First-principles data

## wurtzite GaN co-doped with Sr (4.17% of cation sites) and Ge (4.17% of cation sites), relaxed lattice parameters and positions (zero stress), one Ga44Sr2Ge2N48 SQS, no configurational averaging
DFT-HSE06 results
remark: not checked against measurements
kt2 (electromechanical coupling): 1.6 %

## wurtzite GaN co-doped with Mg (12.5% of cation sites) and Sn (12.5% of cation sites), relaxed lattice parameters and positions (zero stress), one Ga36Mg6Sn6N48 SQS, no configurational averaging
DFT (LDA) results
remark: not checked against measurements
kt2 (electromechanical coupling): 3.3 %